First-principles data

## AlBNP [P-6m2], +1% biaxial strain in the (0001) plane
PET-OMat-S+D3(BJ) (machine-learned potential) results
E_strain: 5.297 meV/atom
mean in-plane normal stress in the tension-positive convention: 5.864 GPa

## Ta2NbC3 [P-6m2], ε_[0001] = -1%, uniaxial
PBEsol results
N(E) within ~0.4 eV of EF: 0.425 states/eV per atom

## TiPSe3, ultrathin sheet
LDA results
calculated energy gap: 0.00 eV

## L10 TiGa, uniaxial ε_[001] = +2.4%, ε⊥ = 0
PBE results
lowest Γ-point phonon frequency excluding acoustic modes (imaginary reported as negative): 178.0 cm⁻¹

## ordered GaTe0.25Se0.25S0.5, ultrathin sheet
r2SCAN+D4 results
lowest Γ-point phonon frequency excluding acoustic modes (imaginary reported as negative): 58.00 cm⁻¹

## Ba3HfTi2O9 [Pmm2]
PBE results
average electron effective mass: 0.80 mₑ

## B2CO [P3m1]
rev-vdW-DF2 results
formation energy: -0.83 eV atom⁻¹

## Y2Al3N5 [Immm]
r2SCAN results
calculated Eg^dir: 1.816 eV

## AuGaTe2 [P3m1], +2% (0001) biaxial strain, out-of-plane dimension fixed
optB88-vdW results
calculated energy gap: 0.00 eV

## bcc Ta, shear strain of +1.12% between the [110] and [001] directions
AM05 results
N(E) within ~0.2 eV of EF: 1.283 states/eV per atom
average band velocity magnitude at EF: 6.187 10⁵ m/s
E_strain: 0.525 meV/atom
shear stress: 0.877 GPa

## ordered W0.75Mo0.25Se1.5Te0.5 [Pm]
PBE+D3(BJ) results
formation energy: -0.46 eV atom⁻¹

## HfSi5N8 [I-4]
GFN1-xTB (tight binding) results
average electron effective mass: 4.35 mₑ